1. Ba1 Ga1 K1 Te3 in #63: r2SCAN+rVV10 enthalpy of formation -1.19 eV per atom